First-principles data

* film of SiO2 on (110) Si0.75Ge0.25 fully strained to Si, added F atom (bonded to 1 Si at 1.60 Å; 0.5 Å into the amorphous SiO2 from the interface) at a Si dangling bond (backed by three Si, a centre of the Pb family) with added F (charge 0; 0.1 Å into the Si0.75Ge0.25 from the interface) in a stack: r2SCAN ΔSCF on HSE06 geometries (remark: atoms' shifts narrowly missed their lab check; one small model of the interface) F 1s core-level energy below the Si0.75Ge0.25 valence band maximum, with one-point calibration to experiment 685.07 eV
* α-cristobalite SiO2(101) surface with 4.9 single silanol groups per nm², band of the O-H stretch of hydrogen-bonded OH bonded to Si (the lower in wavenumber of 2 such; one mode per cell) at the reacting site after the step O-H* + SiMe3(NC4H8) → O-SiMe2(NC4H8)* + CH4, in-plane cell area of 1.6 nm²: r2SCAN+rVV10 (remark: the product may have lower forms) average length of the bonds undergoing the stretching vibration 1.039 Å, Cartesian force constant of the bonded pair projected onto the bond axis 20.9 eV/Å², H-bond contact distance between H and N 1.58 Å
* monoclinic ZrO2 (P21/c), C on O's site, on the O site with 3 Zr neighbours at a mean 2.09 Å, net spin 1 μB at charge +5 and 0 μB at charge +4, in a metastable form at charge +5: r²SCAN (remark: it has rearranged away from the named sites; one charge is never the lowest (negative U)) ΔQ (+5/+4) 4.39 amu^½ Å, max. atomic displacement, +5/+4 0.60 Å
* ZnO, Cu_Zn–In_Zn pair, charge +1, spin 1/2, about C1 symmetry, nucleus: O with 1 Cu at 1.91 Å and 3 Zn at 1.95 to 2.01 Å, 1.91 Å from the atom with the most spin: PBEsol on HSE06 geometries (remark: the sign means little, as η is near 1) CQ(¹⁷O) -1.41 MHz
* substitutional Ti on Al sites at the RuAl(110)/3C-SiC(111) interface (Si-terminated SiC), 1.64 nm² of interface per solute atom, surface cell ratio 13:20, relative rotation 16.1°, residual SiC strain 0.8% / -1.3%: r²SCAN (remark: not checked against measurements; an idealized interface, with no sites tried inside the SiC; the host has moments that may be an artifact) minimum segregation energy over all sites, relative to a substitutional site in bulk RuAl (negative if bound) -0.04 eV
* gaseous GaMe2(CH2tBu), name: dimethyl(neopentyl)gallium: binary-encounter-Bethe (BEB) theory on Hartree-Fock orbitals with an ωB97M-V threshold (remark: this method missed its lab check) peak electron-impact total ionization cross section (TICS) 22.3 Å²
* Cu(CH3N(CH3)CH2C(CH3)O)(dmap) adsorbed on Al/Cu-terminated θ-CuAl2(101), dmap: 1-dimethylamino-2-propoxide: rev-vdW-DF2 (remark: a bond is so stretched that an adsorbate may be little more than its pieces) net Bader charge of the adsorbate -2.34 e, change in work function due to adsorption of one adsorbate per 1.88 nm² -1.32 eV, maximum harmonic vibrational wavenumber of the adsorbate 3128 1/cm
* HfO2 (Pca21), Ti on Hf's site next to a vacancy of O, charge -2, spin 1, on the O site with 4 Hf at a mean 2.18 Å, about C1 symmetry, nucleus: Hf with 6 O at 2.06 to 2.32 Å, 3.32 Å from the atom with the most spin: HSE06 (remark: hardly checked against measurements for such a metal; the electron may be partly the host's own; the isotropic part lacks core polarization) ¹⁷⁷Hf principal hyperfine coupling constant (smallest in magnitude) -4.35 MHz, ¹⁷⁷Hf A-tensor eigenvalue of intermediate magnitude -5.26 MHz, ¹⁷⁷Hf HFC principal value Aii (greatest in magnitude) -5.54 MHz